Computed values

formula, symmetry, case, functional, ²⁷Al quadrupolar coupling constant [MHz], EFG asymmetry (Vxx − Vyy)/Vzz, spin density integrated over the atom's Voronoi cell [electrons], l = 0 projected spin population in the atom's PAW sphere [electrons], integrated p spin density inside the atomic PAW sphere [electrons], d contribution to the site's PAW-sphere spin magnetisation [electrons]
α-Al2O3, R-3c, "N on O's site next to Zn on Al's site, charge -1, spin 1/2, about C1 symmetry, nucleus: Al with 5 O at 1.87 to 1.98 Å and 1 N at 1.88 Å, 1.88 Å from the atom with the most spin", hybrid DFT (HSE06), -6.19, 0.36, 0.002, -0.003, -0.003, 0.002